Ca<sub>5</sub>Ir<sub>2</sub>ICl (#140); PBEsol; calculated E<sub>gap</sub> 0.00 eV